* (110)-oriented TiNbWAl surface in #99, d_slab = 9.2 Å: HSE06 hybrid DFT density of electronic states g(E) within roughly 0.2 eV on either side of the Fermi level 0.523 states/eV per atom